| Compound | Space group | System | Method | Remark | Result |
|---|---|---|---|---|---|
| Pd2AuBi | #225 | substitutional silicon impurity at the bismuth site, sublattice concentration 1/8 | r2SCAN meta-GGA | doubtful | substitution energy E_sub -0.55 eV |
| Mg4La2AuAg | #38 | (1 1 0) surface, 4.0 Å thick | HSE06 hybrid DFT | - | work function φ 2.59 eV |
| Sc3HfSn2C2 | #156 | neutral scandium vacancy (site 3 of 3), 32 atoms/cell | r2SCAN meta-GGA | - | average nearest-neighbor outward relaxation at the defect site 0.151 Å; largest displacement of a host atom 0.151 Å |
| In5GaAs3Sb3 | Cm | neutral Sb vacancy (next to 4 In), 36-atom cell | HSE06 hybrid DFT | - | calculated maximum bandgap in the neighbourhood of the Fermi energy 0.571 eV; calculated HOMO-LUMO energy gap ΔEHL 0.000 eV |
| Hg2Zn3Se3Te2 | #160 | (11-20) surface, 4.2 Å thick | AM05 | - | calculated bandgap 2.18 eV |
| Pt4SSe3Te4 | #6 | neutral platinum-on-tellurium antisite (site 3 of 4), 24 atoms/cell | r2SCAN+rVV10 | - | average nearest-neighbor outward relaxation at the defect site -0.059 Å; largest displacement of a host atom 0.128 Å |
| AgTl2CrCl6 | #12 | (0 1 0) surface, 10.3 Å thick | GGA-PBEsol | - | ionisation energy 6.09 eV |
| YbNiAl | #189 | - | BEEF-vdW | - | average DOS within approximately ±0.2 eV of the Fermi level 0.538 states/eV per atom |
| Li2Ba2SbBi | #187 | - | GGA-PBEsol | - | lowest zone-center optical phonon frequency (negative if imaginary) 57.04 cm-1 |
| LiSc2RuO6 | #14 | neutral ruthenium vacancy, 40 atoms/cell | M06-SX | not the ground state; doubtful: a hybrid seldom loses a moment, so this one has probably kept a false state from its start | calculated maximum bandgap in the neighbourhood of the Fermi energy 0.761 eV; calculated HOMO-LUMO energy gap ΔEHL 0.761 eV; total magnetization of the cell 0.000 μ_B; largest local spin magnetic moment μ_spin 1.504 μ_B |
| ZrNbMn2 | Fm-3m | (110) surface, 6.5 Å film | GGA-PBEsol | - | average DOS within approximately ±0.2 eV of the Fermi level 1.046 states/eV per atom; spin polarisation in the vicinity of the Fermi level -39.54 %; largest local spin magnetic moment μ_spin 2.022 μ_B |
| ScPd5Ag2 | - | (100) film, about 8 Å thick ({110} on the underlying tetragonal axes), with Cu for the outermost Ag | GGA-PBEsol | - | calculated bandgap 0.00 eV |
| Y2CuAl3 | P63/mmc | (10-10) surface, 14.3 Å film | HSE06 hybrid DFT | - | calculated bandgap 0.00 eV |
| NbTe4 | C2/c | Au substituting for Nb, 1 in 6 | N12 | - | calculated HOMO-LUMO energy gap ΔEHL 0.000 eV |
| Hf2PtSi3 | #69 | - | optPBE-vdW | - | average volume per atom 17.0 Å3/atom |
| MgPtPdAl | #216 | - | r2SCAN+SOC | - | calculated bandgap 0.00 eV |